Compound; Space group; Method; Remark; Threshold energy for direct absorption of 1 per micrometer [eV]; Calculated E_onset − Eg [eV]; Threshold energy for direct absorption of 10 per micrometer [eV]; Direct-transition absorption coefficient α(589 nm) [per μm]; Maximum theoretical PV efficiency for a 0.5-micrometer-thick absorber (direct absorption only) [%]
ZrSn3F10; Cmcm; r2SCAN shifted to the HSE06 gap; -; 5.41; 0.28; 5.61; 0.00; 0.0
Al2WO6; P-31m; r2SCAN shifted to the HSE06 gap; -; 4.27; 0.47; 4.41; 0.00; 0.0
Sr3CaTi4O12; C2; r2SCAN shifted to the HSE06 gap; -; 3.88; 0.27; 4.16; 0.00; 0.2
C9H13NO3S2; Pmn21; r2SCAN+rVV10 shifted to the HSE06 gap; -; 5.15; 0.60; 5.31; 0.00; 0.0
Sr2PN3; Cmce; r2SCAN shifted to the HSE06 gap; -; 3.72; 0.33; 4.16; 0.00; 0.5
CuZnSi2O6; C2/c; r2SCAN shifted to the HSE06 gap; -; 4.04; 0.10; 5.26; 0.00; 0.0
KMnCmWO6; P21; r2SCAN+U shifted to the HSE06 gap; -; 3.44; 0.35; 3.61; 0.00; 1.4
CsBi(CO3)2; C2/c; r2SCAN shifted to the HSE06 gap + SOC; -; 4.93; 0.04; 5.02; 0.00; 0.0
LiPbPuBr6; P-31c; r2SCAN+rVV10 shifted to the HSE06 gap; -; 3.57; 0.28; 5.22; 0.00; 0.6
C2PCl9; R-3m; r2SCAN+rVV10 shifted to the HSE06 gap; -; 4.85; 0.15; 5.39; 0.00; 0.0
aluminum potassium sulfate; C2/m; r2SCAN shifted to the HSE06 gap; -; 9.19; 1.33; 9.82; 0.00; 0.0
DyCu(TeO3)2Cl; P21/c; r2SCAN shifted to the HSE06 gap; 4f levels left out; 3.89; 0.04; 3.94; 0.00; 0.1
Mn2Fe3Sb(PO4)6; R3; r2SCAN+U shifted to the HSE06 gap; -; 3.52; 0.01; 4.30; 0.00; 1.1
Li2TeCl6; P-31m; r2SCAN shifted to the HSE06 gap + SOC; -; 3.12; 0.00; 3.36; 0.00; 3.2
K3CeHo2S6; C2/m; r2SCAN+rVV10 shifted to the HSE06 gap; 4f levels left out; 3.12; 0.19; 5.50; 0.00; 2.8
La3AuSnS7; P63; r2SCAN shifted to the HSE06 gap; -; 3.12; 0.33; 3.41; 0.00; 3.2